Relaxed structures from a DFT study of an As vacancy near the interface of Al2O3 on In0.5Ga0.5As(110)

They can include metastable forms and reference structures, such as a clean host or a free molecule. Learned potentials proposed many of the starting structures, and made any amorphous part.

A periodic cell (Al120As107Ga60H8In48O180, charge -3), relaxed in HSE06:
523
Lattice="11.849 12.4576 0 -11.849 12.4576 0 0.4713 -0.3127 30.4117" pbc="T T T"
As 1.603 4.11 0.16
As 1.606 8.214 0.201
As 7.354 8.248 0.172
As -4.494 8.265 0.192
As 1.634 16.577 0.157
As 1.617 20.687 0.2
As -10.249 12.415 0.318
As 1.622 12.425 0.314
As -4.037 16.6 0.445
As 7.805 16.604 0.445
Ga 3.066 6.16 0.496
Ga 3.082 18.642 0.499
Ga -2.957 6.46 0.681
Ga -2.908 10.033 0.732
Ga 8.931 10.021 0.72
Ga -2.776 14.367 0.662
Ga 9.062 14.369 0.664
Ga -2.951 18.907 0.672
Ga 2.716 10.278 0.842
As -4.104 12.281 0.844
As 7.735 12.277 0.822
Ga -9.128 10.29 0.863
Ga -9.121 14.531 0.861
Ga 2.736 14.542 0.889
H -3.289 12.295 2.124
H 8.55 12.286 2.102
In 0.205 4.114 2.391
In 0.216 16.573 2.376
In -5.79 8.205 2.492
In 0.265 8.201 2.462
In 6.036 8.174 2.459
In -11.703 12.335 2.513
In 0.156 12.341 2.505
In -5.747 16.597 2.516
In 6.094 16.613 2.509
In 0.264 20.668 2.456
As -1.378 2.013 2.646
As 4.412 6.133 2.583
As -1.426 6.186 2.577
As -7.45 10.246 2.644
As -1.405 10.223 2.649
As 4.394 10.23 2.623
As -7.4 14.546 2.577
As -1.363 14.474 2.64
As 4.45 14.554 2.627
As -1.414 18.644 2.564
As 4.427 18.618 2.586
As -1.428 22.678 2.644
In -6.006 12.379 2.74
In 5.827 12.372 2.701
As 1.666 4.077 4.596
As -4.242 8.217 4.619
As 1.715 8.179 4.642
As 7.582 8.18 4.584
As -10.156 12.365 4.632
As 1.716 12.359 4.628
As -4.21 16.516 4.631
As 1.678 16.547 4.589
As 7.632 16.539 4.623
Ga -2.836 18.593 4.641
As 1.731 20.662 4.625
Ga 3.105 6.106 4.681
Ga -2.833 6.162 4.663
Ga -2.862 10.287 4.678
Ga 3.052 10.261 4.721
Ga 8.938 10.25 4.654
As -4.262 12.36 4.709
As 7.571 12.362 4.672
Ga -2.857 14.429 4.669
Ga 8.968 14.448 4.664
Ga -8.787 14.472 4.666
Ga 3.046 14.476 4.702
Ga 3.109 18.587 4.673
Ga -8.781 10.291 4.752
As -1.519 1.977 6.722
In 0.126 4.031 6.739
As -1.494 6.113 6.742
As 4.433 6.081 6.747
In -5.833 8.234 6.734
In 0.079 8.204 6.703
In 6.016 8.158 6.708
As -1.511 10.293 6.737
In 11.885 12.331 6.681
In 0.101 12.351 6.701
As -7.431 14.4 6.695
As -1.495 14.414 6.73
In -5.813 16.458 6.747
In 0.082 16.5 6.683
In 6.027 16.521 6.719
As -1.479 18.598 6.703
As 4.435 18.593 6.74
In 0.099 20.675 6.674
As -1.552 22.716 6.696
As -7.414 10.317 6.794
As 4.438 10.259 6.758
In 6.006 12.357 6.784
As 4.418 14.444 6.761
In -5.757 12.38 6.896
As -10.266 12.295 8.745
As 1.743 3.905 8.803
Ga 3.041 6.025 8.816
Ga -2.886 6.156 8.818
As 1.681 8.145 8.776
As 7.607 8.17 8.787
As -4.234 8.256 8.806
Ga 3.032 10.233 8.815
Ga 8.951 10.26 8.789
Ga -2.959 10.425 8.786
As 1.668 12.325 8.806
As 7.599 12.354 8.847
Ga -2.924 14.337 8.798
Ga 3.009 14.421 8.824
Ga 8.974 14.429 8.818
As -4.179 16.492 8.787
As 1.65 16.499 8.792
As 7.61 16.513 8.801
Ga -2.858 18.558 8.781
Ga 3.02 18.583 8.784
As 1.669 20.661 8.763
Ga -8.816 10.293 8.883
Ga -8.66 14.217 8.885
As -4.412 12.403 9.117
As 4.498 5.885 10.807
In 0.046 8.219 10.835
In -5.904 8.446 10.848
As 4.45 10.2 10.846
As -1.574 10.285 10.847
As 4.446 18.691 10.796
In 0.066 20.644 10.836
As -1.519 1.949 10.892
In 0.139 3.993 10.888
As -1.49 6.083 10.874
In 5.976 8.043 10.851
As -7.369 10.667 10.854
In 0.046 12.342 10.887
In 5.963 12.342 10.906
In 11.945 12.322 10.9
As -1.561 14.407 10.909
As 4.394 14.439 10.887
In -5.78 16.11 10.857
In 0.05 16.454 10.891
In 5.968 16.549 10.85
As -1.52 18.557 10.884
As -1.551 22.721 10.852
In -7.041 13.616 10.962
Ga 3.082 6.011 12.818
Ga 8.82 10.269 12.843
Ga -3.112 10.451 12.823
As -4.594 12.454 12.801
Ga 3.061 18.579 12.825
As 1.809 3.887 12.927
Ga -2.961 6.113 12.883
As 1.722 8.13 12.853
As -4.302 8.219 12.928
Ga 3.107 10.208 12.922
Ga -8.732 10.285 12.881
As 1.719 12.277 12.935
Ga 8.912 14.4 12.935
As 1.723 16.485 12.93
Ga -2.937 18.513 12.941
As 1.715 20.658 12.865
As 7.539 8.131 12.957
As -10.224 12.254 13.037
As 7.489 12.358 13.027
Ga -8.622 14.184 13.033
Ga -2.999 14.33 12.992
Ga 3.052 14.381 12.989
As -4.285 16.477 13.012
As 7.527 16.488 12.954
In -0.07 8.188 14.758
As -1.646 10.248 14.786
In -0.035 20.65 14.797
As -1.433 1.965 14.922
As -1.52 6.027 14.9
In -0.001 12.252 14.907
As -1.405 14.407 14.942
As 4.323 18.578 14.946
As -1.681 22.644 14.86
In 0.183 4.003 14.963
As 4.299 6.061 14.974
In -5.88 8.173 15.031
As 4.48 10.242 15.026
As -7.365 10.31 15.018
In 11.765 12.217 14.964
In 0.147 16.477 15.015
In 5.917 16.495 15.044
As -1.503 18.51 14.96
In 5.957 8.088 15.062
As 4.412 14.38 15.124
In -5.918 16.442 15.086
In -5.569 12.387 15.269
In 6.15 12.351 15.341
As -7.423 14.34 15.255
Ga 2.535 18.795 16.645
Ga 2.495 6.329 16.662
Ga -9.078 9.944 16.736
Ga 2.747 9.928 16.745
Ga -2.882 10.263 16.913
As 7.816 16.325 16.911
Ga -2.883 6.038 16.956
As 1.033 8.215 17.047
Ga 8.902 10.215 16.95
As -10.217 12.208 16.986
As 1.661 12.211 16.967
Ga 2.798 14.401 17.004
As -3.99 16.28 16.96
Ga -2.871 18.459 17.006
Ga 9.399 14.299 17.145
Ga -9.044 14.388 17.061
As 1.074 20.67 17.071
As 7.539 8.03 17.201
As -4.282 8.079 17.166
Ga -2.341 14.268 17.214
As 1.402 4.129 17.316
As 1.455 16.603 17.311
As -4.017 12.414 17.443
As 7.783 12.409 17.438
H -8.368 9.463 18.221
H 3.482 9.464 18.201
H 7.075 16.377 18.228
O 3.542 19.108 18.243
O 3.5 6.652 18.261
O -1.476 9.979 18.299
H -4.682 16.319 18.312
O -1.504 22.41 18.302
O -1.234 2.712 18.41
O -1.135 15.239 18.444
O -1.938 5.504 18.801
O -1.906 17.985 18.847
Al -0.654 4.306 18.941
O 3.408 13.925 18.903
O -8.459 13.904 18.955
Al -0.574 16.838 19.032
O -1.358 12.905 19.081
O 10.441 12.85 19.124
O -6.887 16.567 19.121
O 4.978 16.565 19.119
Al -0.818 11.331 19.21
Al 11.029 11.296 19.206
Al -9.745 12.584 19.323
Al 2.12 12.608 19.304
Al 3.864 20.46 19.35
Al 3.792 5.364 19.395
Al 3.851 8.001 19.365
Al 3.813 17.825 19.385
Al -4.772 8.471 19.619
Al 7.055 8.47 19.638
O -6.575 9.09 19.595
O 5.254 9.098 19.606
Al -2.079 9.12 19.741
O -3.762 9.893 19.703
O 8.071 9.893 19.7
O 0.828 11.19 19.78
Al -2.096 21.564 19.757
O 0.816 23.611 19.798
Al -0.73 1.769 19.933
O -3.047 7.676 19.861
Al -0.693 14.265 19.945
O -3.073 20.132 19.894
Al -7.841 15.191 19.991
Al 4.015 15.194 19.97
O -5.547 11.607 20.093
O 6.303 11.606 20.099
O 2.794 4.137 20.229
Al -2.837 6.039 20.229
O -8.595 11.259 20.23
O 3.26 11.289 20.228
O 2.805 16.605 20.221
O 1.083 1.361 20.264
O 2.313 8.405 20.329
O 1.115 13.839 20.265
Al -2.85 18.496 20.252
O 2.306 20.821 20.321
O 4.553 6.635 20.401
Al -6.932 10.629 20.385
Al 4.913 10.639 20.399
O -5.923 14.808 20.441
O 5.944 14.805 20.429
Al -5.624 16.528 20.366
Al 6.236 16.525 20.372
O 0.729 18.19 20.437
O 4.565 19.093 20.394
O -4.493 5.414 20.512
O 0.772 5.785 20.486
O -4.506 17.875 20.527
Al 1.944 22.547 20.549
Al 1.942 10.127 20.551
O -0.918 3.605 20.657
O -0.547 8.56 20.707
O -0.9 16.067 20.711
O -0.552 20.991 20.703
O 10.088 10.716 20.79
O -1.75 10.753 20.778
Al -3.722 11.239 20.755
Al 8.136 11.229 20.766
Al -5.519 13.181 20.767
Al 6.341 13.179 20.769
Al 0.84 7.451 20.927
Al 0.823 19.87 20.895
O -3.79 13.027 21.123
O 8.065 13.018 21.13
O -5.093 7.976 21.407
O 6.731 7.981 21.419
Al 1.68 4.668 21.488
Al -5.944 6.398 21.545
Al 1.678 17.11 21.48
Al 5.892 6.394 21.555
O -1.163 13.683 21.701
O 10.681 13.696 21.711
O -8.313 14.638 21.679
O 3.554 14.635 21.657
Al 1.842 1.823 21.774
O -1.987 5.95 21.846
Al 1.863 14.275 21.786
O -6.451 17.042 21.867
O 5.414 17.04 21.868
O -2.003 18.402 21.867
Al -0.64 9.971 21.981
Al -0.629 22.413 21.98
O -6.837 10.21 22.146
O -6.604 12.899 22.078
O 5.261 12.906 22.086
Al -1.581 4.221 22.194
O 1.225 9.988 22.166
O 5.005 10.224 22.161
Al -2.816 13.9 22.238
Al 9.03 13.905 22.244
Al -1.601 16.676 22.224
O 1.23 22.421 22.166
O -4.07 10.526 22.399
O 7.772 10.521 22.408
O 1.131 3.24 22.5
O 1.155 15.692 22.512
Al -5.35 9.276 22.558
Al 6.485 9.278 22.571
O -3.077 15.631 22.614
O 8.781 15.641 22.603
O 2.625 5.465 22.747
O 2.631 17.926 22.719
O 0.594 19.566 22.723
O 0.598 7.154 22.754
Al -1.195 7.184 22.985
O -10.422 12.997 22.958
O 1.432 12.992 22.957
Al -7.028 14.461 22.981
Al 4.829 14.47 22.972
Al -1.195 19.633 22.987
O 5.172 6.649 23.141
Al -0.362 12.905 23.059
Al 11.482 12.905 23.061
O 5.175 19.109 23.126
O -1.414 8.912 23.196
O -1.398 21.36 23.203
Al 4.326 5.071 23.323
O -0.783 11.269 23.305
O 11.07 11.264 23.298
Al -7.069 11.642 23.255
Al 4.784 11.656 23.271
Al 4.33 17.531 23.313
O -0.698 4.413 23.705
Al 1.977 9.698 23.732
O -2.889 12.929 23.718
O 8.963 12.929 23.722
O -0.693 16.859 23.715
Al 1.985 22.15 23.732
Al 1.977 6.662 23.928
O 2.91 8.225 23.865
Al -3.874 11.422 23.948
O -5.385 14.465 23.875
O 6.48 14.486 23.865
Al 1.978 19.109 23.911
O 2.905 20.67 23.854
Al 7.981 11.421 23.951
O -7.549 15.912 24.033
O 4.297 15.913 24.023
O -8.632 10.937 24.14
O 3.198 10.96 24.144
Al -4.227 15.79 24.105
Al 7.642 15.813 24.096
O -5.678 8.748 24.187
O 6.163 8.753 24.202
O -5.57 11.733 24.2
O 6.287 11.753 24.213
O -7.745 13.229 24.158
O 4.109 13.242 24.153
Al 0.484 3.027 24.284
Al 0.492 15.475 24.29
O -0.644 1.586 24.373
Al 4.544 7.678 24.411
O -0.645 14.042 24.37
Al 4.546 20.136 24.395
Al 2.368 13.032 24.482
Al -9.488 13.056 24.48
O -1.708 6.731 24.608
Al -1.117 10.069 24.601
O -1.703 19.181 24.611
Al -1.11 22.525 24.6
O -4.906 17.235 24.654
O 6.949 17.248 24.651
O 2.081 2.275 24.943
O 3.624 6.06 24.916
O 0.711 9.72 24.925
O 2.083 14.714 24.946
O 3.628 18.509 24.9
O 0.717 22.178 24.923
O -2.967 10.319 24.959
O 8.886 10.318 24.961
Al -0.595 5.364 25.248
Al 6.075 13.228 25.238
Al -2.318 13.774 25.226
Al 9.535 13.78 25.229
Al -5.814 13.185 25.256
O -3.009 15.407 25.349
O 8.848 15.417 25.346
Al -0.589 17.814 25.252
O 0.925 6.423 25.401
O 0.929 18.876 25.39
Al -8.139 15.282 25.562
Al 3.711 15.269 25.551
O 0.26 3.869 25.845
O 0.271 16.321 25.849
Al -5.277 8.523 25.904
Al 6.571 8.518 25.916
Al -8.519 11.065 25.979
Al 3.318 11.053 25.992
O -9.78 12.301 26.041
O 2.062 12.293 26.049
O -4.114 12.974 25.958
O 7.753 12.993 25.958
O -4.304 7.03 26.074
Al -2.554 7.051 26.143
O -7.01 8.195 26.117
O 4.841 8.187 26.136
O -4.302 19.481 26.074
Al -2.552 19.501 26.143
O 4.928 11.432 26.314
O -6.91 11.48 26.308
O -6.823 14.289 26.326
O 5.041 14.286 26.317
Al -4.982 17.784 26.287
Al 6.869 17.79 26.286
O -1.065 10.334 26.376
O -1.06 22.787 26.375
Al 3.799 5.64 26.644
Al 3.8 18.092 26.629
O 3.006 4.015 26.73
O -1.632 5.668 26.747
O 3.014 16.465 26.72
O -1.625 18.121 26.748
O 2.527 9.729 26.838
Al 0.661 9.966 26.778
Al -2.851 10.121 26.781
Al 9.004 10.115 26.783
O 2.537 22.199 26.826
Al 0.669 22.426 26.773
O -4.695 9.838 26.918
O 7.161 9.83 26.928
O -1.742 13.903 26.874
O 10.109 13.911 26.877
O 5.389 5.454 27.073
Al 1.197 6.841 27.147
O 5.389 17.92 27.068
Al 1.201 19.296 27.137
Al 1.334 3.693 27.245
Al -2.847 15.528 27.154
Al 9.002 15.53 27.154
Al 1.345 16.144 27.249
O -2.385 8.389 27.27
O -2.378 20.84 27.267
O 2.914 6.988 27.436
O 2.918 19.446 27.419
Al 3.755 8.589 27.52
O -4.101 16.781 27.48
O 7.743 16.78 27.479
Al 3.756 21.049 27.504
O 0.309 8.296 27.583
O 0.32 20.753 27.578
Al 5.769 10.739 27.688
Al -6.078 10.753 27.681
Al -3.916 12.823 27.719
Al 7.939 12.823 27.72
O 0.955 1.999 27.812
Al -10.078 12.802 27.827
Al 1.771 12.797 27.834
O 0.958 14.453 27.817
O 0.757 5.292 27.944
O 0.766 17.747 27.941
O 0.51 23.938 27.949
O -2.764 11.492 27.967
O 0.507 11.477 27.957
O 9.092 11.493 27.961
Al -6.876 13.688 28.071
Al 4.979 13.681 28.062
Al -0.75 1.881 28.25
O -8.443 13.034 28.25
O 3.411 13.03 28.236
Al -0.749 14.334 28.244
O -1.432 3.532 28.311
Al -0.978 5.233 28.34
O 6.301 12.35 28.274
O -5.552 12.355 28.285
O -3.784 14.466 28.271
O 8.065 14.467 28.273
O -1.427 15.985 28.307
Al -0.97 17.685 28.339
O -7.084 9.591 28.468
O 4.767 9.581 28.492
Al -1.18 8.268 28.617
Al -1.169 20.723 28.611
Al -1.118 11.497 28.783
Al 10.736 11.498 28.781
Al -4.877 15.792 28.855
Al 6.97 15.79 28.853
O 5.45 15.042 28.994
O -6.399 15.05 28.996
O -1.336 6.621 29.338
O -1.324 19.077 29.333
O -1.269 9.828 29.476
O -1.143 13.18 29.491
O 10.705 13.18 29.493
O -1.268 22.284 29.471
H 4.599 5.855 29.744
H 4.615 18.334 29.748
